Simulation summary

Within r²SCAN, the (130) face of Pd-Sn compound PdSn4 (#68) is found to have a surface energy of 0.54 J m-2.